Computed values

compound & space group & case & theory & average transverse strain [%] \\
\hline
Hg$_2$Li$_2$PSb & R3m & -0.5% uniaxial strain parallel to [1$\bar{1}$00] & DFT-r2SCAN & 0.148 \\
h-boron nitride & - & +1.2% uniaxial strain parallel to [1$\bar{1}$00] & r²SCAN+rVV10 & -0.145 \\
anatase hafnia & - & -2% uniaxial strain parallel to [001] & DFT-r2SCAN & 0.590 \\
AgCMnSc$_2$ & P4/mmm & +0.5% uniaxial strain parallel to [001] & DFT-r2SCAN & -0.093 \\
W2S3Te & P3m1 & +1% uniaxial strain along [11-20] & r²SCAN+D3(BJ) & -0.184 \\
Al$_3$AsSb$_2$ & I$\bar{4}$m2 & +3% uniaxial strain parallel to [001] & DFT-r2SCAN & -0.917 \\
In$_3$Te$_4$ & R$\bar{3}$m & -0.75% uniaxial strain parallel to [1$\bar{1}$00] & r²SCAN+D3(BJ) & 0.250 \\
AuIrS2 & R-3m & -1% uniaxial strain along [0001] & DFT-HSE06 & 0.376 \\